{"formula": "Mg3ScZr2", "sg": "No. 12", "case": "Hf_{Zr} (next to 3 Mg, 3 Sc and 6 Zr), 1 in 12", "xc": "PBEsol", "electronic density of states near the Fermi level (within about 0.4 eV) [states/eV per atom]": 0.911}
{"formula": "LaYRu2Zn", "sg": "No. 8", "xc": "vdW-DF-C09", "electronic density of states near the Fermi level (within about 0.4 eV) [states/eV per atom]": 0.822}
{"formula": "LuZn12", "sg": "No. 12", "xc": "r2SCAN", "electronic density of states near the Fermi level (within about 0.4 eV) [states/eV per atom]": 0.203}
{"formula": "ScNi6P4", "sg": "No. 187", "case": "Va_{Ni}^{0} (11-fold site), 33-atom cell", "xc": "r2SCAN", "electronic density of states near the Fermi level (within about 0.4 eV) [states/eV per atom]": 0.494}
{"formula": "HfTi2AlN", "sg": "No. 63", "xc": "optB86b-vdW", "electronic density of states near the Fermi level (within about 0.4 eV) [states/eV per atom]": 0.584}
{"formula": "Cu2AlTeSe2", "sg": "No. 8", "case": "P_{Te}, 1 in 6", "xc": "r2SCAN", "electronic density of states near the Fermi level (within about 0.4 eV) [states/eV per atom]": 0.568}
{"formula": "Hf3C2Si", "sg": "No. 194", "xc": "PBEsol", "electronic density of states near the Fermi level (within about 0.4 eV) [states/eV per atom]": 0.259, "shear modulus (VRH average) [GPa]": 140.1, "Hill-averaged Young's modulus [GPa]": 337.7, "elastic stiffness constant C11 [GPa]": 364.7, "elastic stiffness constant C12 [GPa]": 92.65, "elastic stiffness constant C13 [GPa]": 114.5}
{"formula": "TaMoRu3Pt3", "sg": "No. 187", "case": "Ag_{Ru}, 1 in 9", "xc": "optB86b-vdW", "electronic density of states near the Fermi level (within about 0.4 eV) [states/eV per atom]": 0.646}
{"formula": "CaY2ZrP4", "sg": "No. 10", "case": "Ti_{Y} (site 2 of 2), 1 in 8", "xc": "r2SCAN", "electronic density of states near the Fermi level (within about 0.4 eV) [states/eV per atom]": 0.148}
{"formula": "Au4Ga3Sn3", "sg": "No. 156", "xc": "PBEsol", "remark": "doubtful", "electronic density of states near the Fermi level (within about 0.4 eV) [states/eV per atom]": 0.356}
{"formula": "Ni2In3", "sg": "P-3m1", "xc": "SG4", "electronic density of states near the Fermi level (within about 0.4 eV) [states/eV per atom]": 0.352}
{"formula": "Mo3ReS5Se3", "sg": "No. 8", "xc": "rVV10", "electronic density of states near the Fermi level (within about 0.4 eV) [states/eV per atom]": 0.281}
{"formula": "TiNb3", "sg": "No. 123", "case": "Sc_{Nb} (next to 4 Nb and 4 Ti), 16.7% Sc", "xc": "LDA", "electronic density of states near the Fermi level (within about 0.4 eV) [states/eV per atom]": 1.555}
{"formula": "La2Rh4AgAs3", "sg": "No. 115", "case": "Va_{Rh}^{0} (site 2 of 3), 30-atom cell", "xc": "r2SCAN+SOC", "electronic density of states near the Fermi level (within about 0.4 eV) [states/eV per atom]": 0.537}
{"formula": "CaZn3Ga", "sg": "No. 107", "case": "Sn_{Ga}, 1 in 5", "xc": "SOGGA", "electronic density of states near the Fermi level (within about 0.4 eV) [states/eV per atom]": 0.389}
{"formula": "Hf2Ni3Cu4", "sg": "No. 12", "xc": "EV93", "electronic density of states near the Fermi level (within about 0.4 eV) [states/eV per atom]": 0.536}
{"formula": "PtIn6", "sg": "No. 123", "xc": "PBEsol", "electronic density of states near the Fermi level (within about 0.4 eV) [states/eV per atom]": 0.469}
{"formula": "ordered Sn0.5Ge0.25Si0.25", "sg": "No. 186", "case": "In_{Sn} (next to 1 Ge and 3 Sn), 1 in 16", "xc": "PBEsol", "remark": "doubtful", "electronic density of states near the Fermi level (within about 0.4 eV) [states/eV per atom]": 0.233}
{"formula": "NbMo15", "sg": "No. 221", "xc": "rMS-RPBEl", "electronic density of states near the Fermi level (within about 0.4 eV) [states/eV per atom]": 0.583}
{"formula": "BaIn4Ga3", "sg": "No. 123", "case": "Va_{In}^{0}, 32-atom cell", "xc": "HSE06", "electronic density of states near the Fermi level (within about 0.4 eV) [states/eV per atom]": 0.276}
{"formula": "Ta3Ru4Cu", "sg": "Pmmm", "case": "neutral Ru vacancy (next to 2 Cu, 6 Ru and 6 Ta), 32-atom cell", "xc": "PBEsol", "electronic density of states near the Fermi level (within about 0.4 eV) [states/eV per atom]": 0.505}
{"formula": "TaRu2Rh", "sg": "No. 123", "case": "Rh_{Ta}^{0}, 32-atom cell", "xc": "HSE06", "electronic density of states near the Fermi level (within about 0.4 eV) [states/eV per atom]": 0.696}
{"formula": "Pd3Cu4", "sg": "No. 69", "xc": "LDA", "electronic density of states near the Fermi level (within about 0.4 eV) [states/eV per atom]": 0.578}
{"formula": "L12 TiPt3", "case": "Bi_{Pt}, 1 in 24", "xc": "r2SCAN+rVV10", "electronic density of states near the Fermi level (within about 0.4 eV) [states/eV per atom]": 0.823}